DFT results

Crystal, Space group, Case, Functional, Remark, "b(⁹¹Zr) (axial hf coupling, A∥ = a + 2b) [MHz]"
ordered Hf0.5Zr0.5O2, Pc, "substitutional tungsten impurity at the hafnium site, polar orthorhombic phase, Hf and Zr in alternate (001) planes, charge +1, spin 1/2, about C1 symmetry, nucleus: Zr with 7 O at 2.02 to 2.27 Å, 3.42 Å from the atom with the most spin", HSE06, hardly checked against measurements for such a metal; the isotropic part lacks core polarization, -0.76
monoclinic ZrO2, P21/c, "La on Zr's site next to N on O's site, charge +3, spin 1/2, on the O site with 3 Zr at a mean 2.09 Å, about C1 symmetry, nucleus: Zr with 7 O at 2.04 to 2.44 Å, 3.41 Å from the atom with the most spin", DD-PBE0 on HSE06 geometries, the isotropic part lacks core polarization, -1.64